{"compound": "zinc-blende GaSb", "space_group": "F-43m", "system": "Er on Ga's site, neutral, Er relaxed off the site, like an interstitial beside a vacancy", "method": "r²SCAN", "on-site force constant of Er (softest direction) [eV/Å²]": 5.4, "on-site force constant of Er (intermediate direction) [eV/Å²]": 8.0, "on-site force constant of Er (stiffest direction) [eV/Å²]": 8.0}
{"compound": "saddle-point geometry for F migrating into the stepped Rh(211) surface", "system": "between the most favorable on-surface site and the most favorable site in the first 2.15 Å below the surface, 1.4 F atoms/nm²", "method": "rev-vdW-DF2", "remark": "the saddle leads to a state with a displaced host atom", "vibrational frequency of F in the fixed host (lower of two modes across the path) [cm⁻¹]": 176, "vibrational frequency of F in the fixed host (higher of two modes across the path) [cm⁻¹]": 311}
{"compound": "C on Se's site beside C on Se's site in the same plane in free-standing monolayer 2H-WSe₂", "method": "r²SCAN+rVV10", "remark": "such values missed their lab check", "transition level above valence band (0/-1) [eV]": 1.01, "transition level below conduction band (0/-1) [eV]": 0.69, "transition level relative to the vacuum level (0/-1) [eV]": -4.33, "transition level above valence band (-1/-2) [eV]": 2.02, "transition level below conduction band (-1/-2) [eV]": -0.32, "transition level relative to the vacuum level (-1/-2) [eV]": -3.32}
{"compound": "the gas-phase protolysis SnCl3F + HF → SnCl2F2 + HCl", "method": "ωB97M-V//ωB97X-D3(BJ)", "remark": "this method missed its lab check on activation energies", "activation enthalpy at 298 K (from separated reactants, singlet path) [kJ/mol]": 51.8}